Calculated properties

When SrHfPt2 in P4/mmm, No. 123 is calculated with hybrid DFT (HSE06), the atomic volume is 21.6 Å3/atom.
We ran DFT (PBEsol) on ordered IrIn0.5Ga0.5 in P4/mmm, No. 123 and found that its atomic volume is 15.1 Å3/atom.
We ran DFT (r2SCAN) on orthorhombic LaScO3 in Pnma (+2.4% uniaxial strain along [010]) and found that its longest Sc bond length in the first coordination shell is 2.151 Å and its average lateral strain is -0.646 %.
When SrNiGe3 in I4mm, No. 107 is calculated with DFT (r2SCAN) (remark: without LO-TO splitting), the highest-frequency Γ mode without LO–TO splitting is 230 cm-1.
When Zr2S in P-3m1, No. 164 is calculated with DFT (PBEsol), the near-Fermi-level density of states (DOS, window half-width ≈ 0.2 eV) is 0.462 states/eV per atom and the average electron speed at the Fermi level is 3.286 10⁵ m/s.
When Mg3Zn4O7 in R3m, No. 160 is calculated with DFT (PBEsol), the elastic constant C13 is 85.44 GPa, the elastic constant C33 is 224.2 GPa, the elastic constant C44 is 35.86 GPa, the ν (Hill average) is 0.357, the aggregate compressional wave velocity V_P is 6.504 km s⁻¹ and the transverse wave speed c_T in a polycrystalline solid is 3.068 km s⁻¹.
When HfV2SSe5 in P3m1, No. 156 is calculated with r2SCAN+D3(BJ), the magnetic moment per atom is 0.23 μ_B/atom.
We ran GW (G0W0@PBE) on ordered Sc0.75In0.25N in I4/mmm, No. 139 (at 1.5 GPa) and found that its calculated direct band gap is 1.732 eV.
We ran DFT (PBEsol) on CdY2SiO6 in R-3, No. 148 (remark: without LO-TO splitting) and found that its highest-frequency Γ mode without LO–TO splitting is 717 cm-1.
We ran DFT (r2SCAN) on AgGaGeSeS3 in P1, No. 1 and found that its ε_s is 8.9.
When LaAg3Si2 in Cmmm is calculated with SOGGA, the atomic volume is 18.5 Å3/atom.
We ran DFT (r2SCAN) on ordered In0.5Al0.25Ga0.25As0.5Sb0.5 in Pm, No. 6 (+3% biaxial strain in the (001) plane) and found that its atomic volume is 29.9 Å3/atom.
We ran SevenNet-l3i5 (machine-learned potential) on CdHe2SnF6 in Fm-3m, No. 225 and found that its formation energy is -1.91 eV per atom.
We ran PET-OMAD-S (machine-learned potential) on stannite BeCu2SnS4 and found that its formation energy is -0.55 eV per atom.
When NbIn2 in P4/mmm, No. 123 is calculated with hybrid DFT (HSE06), the formation energy is -0.08 eV per atom.
When ZrTiAg in P4/nmm is calculated with r2SCAN-L, the atomic volume is 19.2 Å3/atom.